DFT results

Q: What does PBEsol give for Be₂GeSiAs₄ in #82?
A: The formation energy is -0.18 eV per atom.

Task: estimate the PET-OMat-S+D3(BJ) (machine-learned potential) result for In3GaP2Sb2 in Cm.
Answer: transverse speed of sound in a polycrystal 2.224 km/s and elastic Debye temperature 241.6 K

Task: estimate the PET-OMat-S (machine-learned potential) result for Cu₃AsSe₄ in #215 (under 1.5 GPa).
Answer: lowest optical phonon at the zone centre (negative if imaginary) 48.03 cm⁻¹

Task: estimate the SevenNet-l3i5 (machine-learned potential) result for HgGaAlS₃Se in #1 (biaxial ε_∥ = -2%, (010) plane).
Answer: volume 23.9 Å³ per atom

Q: What does PBEsol+D3(BJ) give for InAl₂P₂N in #44?
A: The electron effective mass is 0.16 electron masses.

Q: What does HSE06 give for BeO in P42/mnm (-2% uniaxial strain along [110])?
A: The lowest optical phonon at the zone centre (negative if imaginary) is 188.8 cm⁻¹.

Task: estimate the r²SCAN result for AlB₃N₄ in #215 (under 16 GPa).
Answer: lattice constant a 3.766 Å, density 3.589 g/cm³, mean distance to the nearest neighbour 1.614 Å, shortest distance from B to its first shell of neighbours 1.595 Å, longest distance from B to its first shell of neighbours 1.595 Å and change in volume -4.447 %

Task: estimate the HSE06 result for MoRh in P4/mmm.
Answer: density of states within about 0.2 eV of the Fermi level 0.363 states/eV per atom and mean Fermi velocity 9.838 10⁵ m/s

Q: What does MS0 give for SrAuCuSi₂ in #119 (+0.8% axial strain in the [001] direction)?
A: The volume is 18.4 Å³ per atom.

Task: estimate the OFR2 result for GaAl₃P₃Sb in #25 (in the GaAl₃P₃As lattice).
Answer: theoretical smallest direct gap 0.896 eV

Q: What does MACE-MPA-0+D3(BJ) (machine-learned potential) give for tetradymite-type Sb2SeTe2 in R-3m (at 4 GPa)?
A: The lowest optical phonon at the zone centre (negative if imaginary) is 65.84 cm⁻¹.

Q: What does HSE06 give for Rh₂B₃ in #194?
A: The bulk modulus is 281 GPa.

Task: estimate the r²SCAN result for Rb₂PdS₂ in #71.
Answer: static dielectric constant 8.4

Q: What does r2SCAN+rVV10 give for Ti₃Cu in #223 (remark: doubtful: it includes the strain energy of another functional's geometry)?
A: The formation energy is -0.05 eV per atom.

Task: estimate the r²SCAN result for SrAl₂P₂ in #194.
Answer: lowest optical phonon at the zone centre (negative if imaginary) 57.22 cm⁻¹

Task: estimate the r²SCAN result for SrCuGe in P63/mmc.
Answer: lattice constant a 4.165 Å, lattice constant c 9.340 Å, density 5.296 g/cm³, mean distance to the nearest neighbour 2.721 Å, shortest distance from Ge to its first shell of neighbours 2.405 Å and longest distance from Ge to its first shell of neighbours 2.405 Å